DFT results

Compound	Case	Method	Remark	ΔZPE of the forward barrier for H [eV]	ΔZPE of the forward barrier for D [eV]	ZPE(transition state) − ZPE(final state) for hydrogen [eV]	Zero-point energy correction to the reverse barrier for deuterium [eV]	Zero-point energy of the products minus that of the reactants, with hydrogen [eV]	Zero-point vibrational energy (ZPVE) correction to the energy of reaction, deuterium case [eV]
O vacancy near the amorphous La2O3/amorphous SiO2 interface	2.4 Å into the amorphous La2O3 from interface 1, total charge +1, reaction: H in the O vacancy → the vacancy + H on a nearby anion	r2SCAN meta-GGA	one path at one site in one model; may include a change elsewhere in the stack; a lower spin state wasn't relaxed; only H's modes are counted; not checked against measurements	0.008	0.006	-0.190	-0.135	0.199	0.141